Simulation summary

When La$_{2}$PdIn in P4/mmm, tetragonal is calculated with r2SCAN, the absolute value of eQV_zz/h at the palladium nucleus is 19.8 MHz, the highest Pd NQR frequency is 5.95 MHz, the electric field gradient (EFG) V$_{zz}$ at indium nuclei is -11.3 ×10²¹ V/m², the EFG asymmetry parameter η at the In site is 0.00, the absolute value of eQV_zz/h at the indium nucleus is 210 MHz and the highest In NQR frequency is 35.0 MHz.